Simulation summary

Crystal  Symmetry  Theory  Shear modulus [GPa]  Elastic modulus [GPa]
Y2GaS  Cmcm  r2SCAN+rVV10  56  137
intermetallic Ag2Al3  Immm  r2SCAN meta-GGA  29  79
PrNi4B  P6/mmm  r2SCAN meta-GGA  76  196
intermetallic Li2La3Al9  Immm  r2SCAN meta-GGA  48  114
zirconium iridium phosphide (Zr26IrP27)  Fm-3m  r2SCAN meta-GGA  77  196
hafnium sulfide (HfS3)  P2_1/m  r2SCAN+rVV10  28  70
MgCu2-type Pt2Sr  -  r2SCAN meta-GGA  55  145
rubidium holmium cadmium selenide (RbHoCdSe3)  Cmcm  r2SCAN+rVV10  18  44
tetragonal Pb2CsCl5  I4/mcm  r2SCAN+rVV10  12  31
lead titanium oxide (Pb15TiO17)  Pmm2  r2SCAN meta-GGA  18  46
silver zinc fluoride (Ag3Zn4F12)  Im-3  r2SCAN+rVV10  31  84
Sr19Ga9N9  C2/m  r2SCAN+rVV10  17  44
Ni4B3  Pnma  GGA-PBEsol  119  312
ScInSn  Cmcm  r2SCAN+rVV10  44  109
VMo12Si23  P1  r2SCAN meta-GGA  150  367
hafnium niobium nitride (Hf4NbN5)  R-3m  r2SCAN meta-GGA  155  392
scandium zirconium nitride (ScZr2N3)  P-3m1  r2SCAN+rVV10  172  419
manganese gallium vanadium selenide (Mn3GaVSe8)  R3m  r2SCAN meta-GGA  20  54
MgTi3N4  I4/mmm  r2SCAN meta-GGA  206  492
barium terbium silver sulfide (BaTbAgS3)  C2/m  r2SCAN meta-GGA  30  78
cesium lithium terbium chloride (Cs2LiTbCl6)  Fm-3m  r2SCAN+rVV10  15  37
bismuth platinum sulfide (BiPtS)  P2_13  r2SCAN meta-GGA  36  97
lithium yttrium molybdenum oxide (LiY5Mo2O12)  Cm  r2SCAN+U  70  184
intermetallic ScTi2Sn  Cmcm  r2SCAN meta-GGA  54  135
magnesium cobalt oxide (Mg2Co3O8)  R-3m  r2SCAN meta-GGA  65  173
Hf6CN5  C2/m  r2SCAN meta-GGA  177  436
A15 Nb3Si  Pm-3n  r2SCAN meta-GGA  79  208
β-CrAsO4  -  r2SCAN+rVV10  65  164
MgZn2-type Ag2K  -  r2SCAN meta-GGA  17  45
SrCaTi2O6  Cmcm  r2SCAN meta-GGA  110  276
Zn5TeS4  R3m  r2SCAN+rVV10  33  85
barium ruthenium phosphide (BaRuP)  P4/nmm  r2SCAN+rVV10  21  53